DFT results

At the MACE-MPA-0 (machine-learned potential) level, ordered CoSi$_{0.25}$Ge$_{0.75}$ (#146) shows an elastic constant C44 of 82.69 GPa, a Poisson's ratio (Hill average) of 0.286, a longitudinal speed of sound in a polycrystal of 6.005 km/s, a transverse speed of sound in a polycrystal of 3.288 km/s and an elastic Debye temperature of 477.3 K. At the PET-OMat-S (machine-learned potential) level, Ga3 Mn5 (#193) shows an elastic constant C44 of 38.72 GPa, a Poisson's ratio (Hill average) of 0.271, a longitudinal speed of sound in a polycrystal of 4.258 km/s, a transverse speed of sound in a polycrystal of 2.386 km/s and an elastic Debye temperature of 328.0 K. At the SevenNet-0 (machine-learned potential) level, MgCd3Zn2O6 (P3m1) shows an elastic constant C44 of 19.78 GPa. According to SevenNet-l3i5+D3(BJ) (machine-learned potential), Ga1 In2 O6 Sc1 (#146) has an elastic constant C44 of 65.04 GPa, a Poisson's ratio (Hill average) of 0.327, a longitudinal speed of sound in a polycrystal of 6.515 km/s, a transverse speed of sound in a polycrystal of 3.305 km/s and an elastic Debye temperature of 483.2 K. According to PET-OMAD-S (machine-learned potential), CuPt-ordered Ga$_{0.5}$Al$_{0.5}$As has an elastic constant C44 of 24.61 GPa. At the EAM (force field) level, Ag1 Co2 Cu1 (#160) shows an elastic constant C44 of 35.12 GPa, a Poisson's ratio (Hill average) of 0.362, a longitudinal speed of sound in a polycrystal of 4.597 km/s, a transverse speed of sound in a polycrystal of 2.135 km/s and an elastic Debye temperature of 303.7 K. At the PET-OMat-S (machine-learned potential) level, Ru2GeSi (P4/mmm) shows an elastic constant C44 of 69.02 GPa, a Poisson's ratio (Hill average) of 0.315, a longitudinal speed of sound in a polycrystal of 6.113 km/s, a transverse speed of sound in a polycrystal of 3.174 km/s and an elastic Debye temperature of 446.5 K. According to PBE+D3, Cd1 Sr1 (#221) has an elastic constant C44 of 18.27 GPa, a Poisson's ratio (Hill average) of 0.242, a longitudinal speed of sound in a polycrystal of 2.921 km/s, a transverse speed of sound in a polycrystal of 1.704 km/s and an elastic Debye temperature of 175.0 K.